Crystal, Space group, Method, Remark, Enthalpy of formation [eV/atom], observed
Al1 Bi1 Ga2 N4, I-4, SevenNet-l3i5 (machine-learned potential), -, -0.28, -
ScMnPd2, P4/mmm, PBEsol, -, -0.56, -
Ca1 In1 Sn4, Immm, vdW-DF2, doubtful: it includes the strain energy of another functional's geometry, -0.07, -
Ge3 Pb2 Sn3, R3m, PBEsol, -, 0.15, -
Ga1 Ir4 La2 Pb3, P-4m2, PBEsol, -, -0.22, -
Al2 As2 N1 Sb1, Imm2, LDA, doubtful: it includes the strain energy of another functional's geometry, -0.15, -
Co1 Si1 W1, F-43m, LDA, -, -0.19, -
In2BNP2, Cm, SevenNet-l3i5 (machine-learned potential), -, -0.09, -
cubic perovskite rubidium manganese trichloride, -, HSE06, doubtful: it includes the strain energy of another functional's geometry, -1.81, "RbMnCl3 (hexagonal, hexagonal BaTiO3 type, P63/mmc): formation enthalpy -224.7 kcal/mol (298 K, solution calorimetry)"
Hg2 Pb1 Te3, P-3m1, r2SCAN, -, -0.19, -
Hg2 S1 Se3 Zn2, P-421m, PBEsol, -, -0.45, -
ZrScB4, P6/mmm, PBEsol, -, -0.99, -
Cr1 N1 V2 Zn1, P4/mmm, SevenNet-0 (machine-learned potential), -, -0.55, -
Co1 Ga2 Ti6, P-62m, LDA, doubtful: it includes the strain energy of another functional's geometry, -0.39, -
Hf1 Nb1 Pt2 Se8, C2/m, rev-vdW-DF2, doubtful: it includes the strain energy of another functional's geometry, -0.71, -
Co2 Mn1 Rh5, I4/mmm, HSE06, doubtful: it includes the strain energy of another functional's geometry, -0.17, -
Co3 Ni4 Pd1, C2/m, PBEsol, -, 0.03, -
Co1 In2 Sn1, F-43m, SevenNet-0 (machine-learned potential), -, 0.39, -
Ag2 Cd1 S2 Se2 Si1, C2, r2SCAN, -, -0.50, -
Pt2 Se7 Te1 Zr2, P3m1, MS0, doubtful: it includes the strain energy of another functional's geometry, -0.90, -
S1 Sc2 Y1, R-3m, HSE06, -, -0.99, -
Ge1 Pt1 S3 Se1, Pm, PBEsol, doubtful: it includes the strain energy of another functional's geometry, -0.40, -
B1 Pd3 Sm1, Pm-3m, PBEsol, -, -0.50, -
Hg1 Pb3 S5 Sn1, R3m, LDA, -, -0.69, -